First-principles data

Calculations on CsLi6TaO6 (cesium lithium tantalum oxide) (space group No. 166) with r²SCAN yield an energy above hull of 8 meV/atom, a cohesive energy of 4.86 eV/atom, a density of 5.10 g/cm³ and a formation energy with spin-orbit coupling of -2.345 eV/atom.
Calculations on Bi2CoRhO6 (bismuth cobalt rhodium oxide) (space group No. 14) with r2SCAN+U yield a field gradient Vzz (Bi) of -8.27 ×10²¹ V/m², a field gradient's asymmetry (Bi) of 0.83, a quadrupole coupling size (Bi) of 84.4 MHz, a highest NQR line (Bi) of 13.2 MHz, a field gradient Vzz (Co) of 10.0 ×10²¹ V/m² and a field gradient's asymmetry (Co) of 0.20.